First-principles data

Crystal; Symmetry; System; Method; Result
monoclinic InGaAlN3; Cm; (010)-oriented surface, 4.9 Å thick film; GGA-PBEsol; "nearest-neighbor distance averaged over all atoms 1.893 Å; film thickness t from the outermost nuclear positions 3.244 Å; min. internuclear distance 1.807 Å"
hexagonal VNbC2; P-6m2; (11-20)-oriented surface, 4.4 Å thick film; GGA-PBEsol; "nearest-neighbor distance averaged over all atoms 1.991 Å; film thickness t from the outermost nuclear positions 2.873 Å; min. internuclear distance 1.918 Å"
orthorhombic PdNiSi2; Pmn21; (100)-oriented surface, 6.8 Å thick film; GGA-PBEsol; "nearest-neighbor distance averaged over all atoms 2.282 Å; film thickness t from the outermost nuclear positions 4.990 Å; min. internuclear distance 2.210 Å"
tetragonal SrSnP; P4/nmm; (100)-oriented surface, 8.6 Å thick film; GGA-PBEsol; "nearest-neighbor distance averaged over all atoms 2.623 Å; film thickness t from the outermost nuclear positions 6.435 Å; min. internuclear distance 2.396 Å"
rhombohedral silver indium telluride; R3m; (11-20)-oriented surface, 6.9 Å thick film; GGA-PBEsol; "nearest-neighbor distance averaged over all atoms 2.725 Å; film thickness t from the outermost nuclear positions 5.294 Å; min. internuclear distance 2.687 Å"
tetragonal ordered Sn0.5Ge0.5Se0.5Te0.5; P4mm; (110)-oriented surface, 8.9 Å thick film; GGA-PBEsol; "nearest-neighbor distance averaged over all atoms 2.707 Å; film thickness t from the outermost nuclear positions 5.785 Å; min. internuclear distance 2.484 Å"
trigonal C2Si; P3m1; (11-20)-oriented surface, 7.3 Å thick film; r²SCAN; "nearest-neighbor distance averaged over all atoms 1.663 Å; film thickness t from the outermost nuclear positions 6.196 Å; min. internuclear distance 1.416 Å"
orthorhombic ordered Hf0.75Zr0.25O2; Immm; (010)-oriented surface, 6.9 Å thick film; GGA-PBE; "nearest-neighbor distance averaged over all atoms 1.996 Å; film thickness t from the outermost nuclear positions 6.370 Å; min. internuclear distance 1.919 Å"
Ag3PS4; Pmn21; (100) surface, 3.8 Å film; r²SCAN; "nearest-neighbor distance averaged over all atoms 2.171 Å; film thickness t from the outermost nuclear positions 3.471 Å; min. internuclear distance 1.995 Å"
tetragonal indium bismuthide; P4/nmm; (100)-oriented surface, 5.0 Å thick film; GGA-PBE; "nearest-neighbor distance averaged over all atoms 3.223 Å; film thickness t from the outermost nuclear positions 2.739 Å; min. internuclear distance 3.223 Å"
rhombohedral Al2CS; R-3m; (11-20)-oriented surface, 4.8 Å thick film; GGA-PBE; "nearest-neighbor distance averaged over all atoms 2.044 Å; film thickness t from the outermost nuclear positions 3.685 Å; min. internuclear distance 1.652 Å"
tetragonal Nb2Cr2CN; P4mm; (110)-oriented surface, 6.4 Å thick film; r²SCAN; "nearest-neighbor distance averaged over all atoms 2.036 Å; film thickness t from the outermost nuclear positions 4.703 Å; min. internuclear distance 1.969 Å"
wulfenite (lead molybdate); -; (001)-oriented surface, 12.3 Å thick film; GGA-PBE; "nearest-neighbor distance averaged over all atoms 1.907 Å; film thickness t from the outermost nuclear positions 11.03 Å; min. internuclear distance 1.745 Å"
rhombohedral MoSiC2; R3m; (11-20)-oriented surface, 9.3 Å thick film; GGA-PBE; "nearest-neighbor distance averaged over all atoms 1.904 Å; film thickness t from the outermost nuclear positions 8.050 Å; min. internuclear distance 1.812 Å"
monoclinic ZrMoS4; Cm; isolated sheet, layer count 1; PBE+D3(BJ); "nearest-neighbor distance averaged over all atoms 2.450 Å; vertical height h between the lowest and highest atoms 3.206 Å; unit-cell edge length a 3.315 Å; b lattice parameter 5.863 Å"
monoclinic W2MoSi6; C2/m; (100)-oriented surface, 17.8 Å thick film; GGA-PBE; "nearest-neighbor distance averaged over all atoms 2.546 Å; film thickness t from the outermost nuclear positions 17.32 Å; min. internuclear distance 2.360 Å"
orthorhombic Si2CGe; Pmn21; (100)-oriented surface, 8.4 Å thick film; GGA-PBE; "nearest-neighbor distance averaged over all atoms 2.003 Å; film thickness t from the outermost nuclear positions 8.172 Å; min. internuclear distance 1.789 Å"
Bi3Sb3Se3Te2S4; -; sheet; GGA-PBEsol; "nearest-neighbor distance averaged over all atoms 2.779 Å; vertical height h between the lowest and highest atoms 7.453 Å; unit-cell edge length a 6.989 Å; b lattice parameter 12.13 Å; average distance between Te and its 3 nearest neighbours 3.000 Å; average distance between S and its 3 nearest neighbours 2.691 Å"
4Hb-TaSe2; P63/mmc; sheet, 2 layers; PBE+D3(BJ); "nearest-neighbor distance averaged over all atoms 2.596 Å; vertical height h between the lowest and highest atoms 9.504 Å; average interlayer distance d 6.149 Å"
InSb; P4/nmm; sheet, 2 layers; PBE+D3(BJ); "nearest-neighbor distance averaged over all atoms 2.973 Å; vertical height h between the lowest and highest atoms 8.568 Å; average interlayer distance d 4.933 Å"
rhombohedral NiTiCl6; R3; isolated sheet, layer count 1; PBE+D3(BJ); "nearest-neighbor distance averaged over all atoms 2.356 Å; vertical height h between the lowest and highest atoms 2.720 Å; unit-cell edge length a 6.002 Å"
ReSTe; F-43m; (001) surface, 5.1 Å film; GGA-PBE; "nearest-neighbor distance averaged over all atoms 2.469 Å; film thickness t from the outermost nuclear positions 3.382 Å; min. internuclear distance 2.314 Å"
monoclinic MnFeGaAs; P21; (001)-oriented surface, 4.7 Å thick film; GGA-PBEsol; "nearest-neighbor distance averaged over all atoms 2.438 Å; film thickness t from the outermost nuclear positions 3.454 Å; min. internuclear distance 2.379 Å"
FeB; Pnma; (001) surface, 4.0 Å film; GGA-PBEsol; "nearest-neighbor distance averaged over all atoms 1.862 Å; film thickness t from the outermost nuclear positions 2.857 Å; min. internuclear distance 1.678 Å"
orthorhombic PtSn4; Ccce; (001)-oriented surface, 9.6 Å thick film; GGA-PBEsol; "nearest-neighbor distance averaged over all atoms 2.685 Å; film thickness t from the outermost nuclear positions 8.595 Å; min. internuclear distance 2.645 Å"
orthorhombic ordered Ta0.5Nb0.5N; Imm2; (100)-oriented surface, 8.9 Å thick film; GGA-PBE; "nearest-neighbor distance averaged over all atoms 2.158 Å; film thickness t from the outermost nuclear positions 7.248 Å; min. internuclear distance 2.050 Å"
monoclinic ordered InP0.4As0.2Sb0.4; Cm; (010)-oriented surface, 6.5 Å thick film; r²SCAN; "nearest-neighbor distance averaged over all atoms 2.617 Å; film thickness t from the outermost nuclear positions 5.132 Å; min. internuclear distance 2.524 Å"
rhombohedral CoPd; R-3m; (10-10)-oriented surface, 6.1 Å thick film; GGA-PBEsol; "nearest-neighbor distance averaged over all atoms 2.448 Å; film thickness t from the outermost nuclear positions 4.992 Å; min. internuclear distance 2.343 Å"
TiTaSi2; R-3m; (11-20) surface, 5.4 Å film; GGA-PBE; "nearest-neighbor distance averaged over all atoms 2.505 Å; film thickness t from the outermost nuclear positions 4.006 Å; min. internuclear distance 2.408 Å"
Ta2Nb2SeS3Te4; -; sheet; GGA-PBE; "nearest-neighbor distance averaged over all atoms 2.580 Å; vertical height h between the lowest and highest atoms 4.025 Å; unit-cell edge length a 6.961 Å; b lattice parameter 12.16 Å; average distance between Se and its 3 nearest neighbours 2.616 Å; average distance between S and its 3 nearest neighbours 2.450 Å"
B2 cobalt aluminide; Pm-3m; (110)-oriented surface, 16.1 Å thick film; GGA-PBE; "nearest-neighbor distance averaged over all atoms 2.443 Å; film thickness t from the outermost nuclear positions 14.33 Å; min. internuclear distance 2.396 Å"
potassium yttrium tetrafluoride; -; (11-20) slab, slab thickness of about 8 Å, indexed in the ordered cell, K atoms nearest the surface replaced with Cs; GGA-PBE; "nearest-neighbor distance averaged over all atoms 2.285 Å; vertical height h between the lowest and highest atoms 7.209 Å; separation between a replacement atom and the closest atom in the rest of the thin film 2.971 Å"